Compound, Case, Method, Remark, Result
α-PbO2-type TiO2 with 2 Al for Ti and 1 O vacancy in 16 formula units, "lowest arrangement found, stress-free", HSE06 on r2SCAN+rVV10 geometries, the same calculation in r2SCAN+rVV10 missed its lab check; these methods wrongly put other TiO2 phases below rutile; the α-PbO2-type cell's phonons weren't tested, total energy referenced to the rutile polymorph 42.4 meV per formula unit
"acid hydrolysis reaction of Si(OH)3-OTi(OH)3 with H3O⁺ (aqueous Si–O cleavage, Ti silicate cluster model)", "explicit solvation by 3 further H2O, 1 mol dm⁻³ etchant, by an associative mechanism", ωB97M-V/C-PCM//B3LYP-D4, "this method missed its lab check; includes the metal's uptake of water; the metal may hold too few waters; forms with a further bridge, which can be much lower, were left out", "Gibbs free energy of the reactant complex relative to the separated reactants at 25 °C 23.2 kJ mol⁻¹; ΔG_TS1 relative to the sum of the isolated reactants (Si–O bond making, T = 25 °C) 73.2 kJ mol⁻¹; Gibbs energy change from the separated reactants to the first intermediate (adduct) at 25 °C 36.5 kJ mol⁻¹; second-intermediate free energy referenced to the free reactants (adduct, 25 °C) 67.3 kJ mol⁻¹; free energy at 25 °C of the third activated complex (cleavage of the Si-O bond) with the separated reactants taken as zero 64.9 kJ mol⁻¹; ΔGPC relative to isolated reactants (T = 25 °C) 33.4 kJ mol⁻¹"